We ran PBE0-D3(BJ)//ωB97X-D3(BJ) on gaseous Co(SiCl3)(CO)3 and found that its energy of the triplet relative to the singlet is 21.2 kJ/mol.

When gaseous RuCl2I2 is calculated with r²SCAN-D4//ωB97X-D3(BJ) (remark: a ground state's spin is unsure), the energy of the triplet relative to the singlet is 7.4 kJ/mol and the energy of the quintet relative to the singlet is -2.6 kJ/mol.